Simulation summary

| crystal | space group | theory | mixing energy relative to TiRuFeAl and TiPtFeAl in the F-43m structure [meV atom⁻¹] | polycrystalline Poisson's ratio ν (Hill average) | vL (polycrystal) [km/s] | transverse elastic wave velocity in the polycrystal [km/s] | Debye temperature from elastic constants [K] |
|---|---|---|---|---|---|---|---|
| Ti3RuPt2Fe3Al3 | Imm2 | GGA-PBEsol | -51.47 | 0.304 | 6.039 | 3.204 | 451.6 |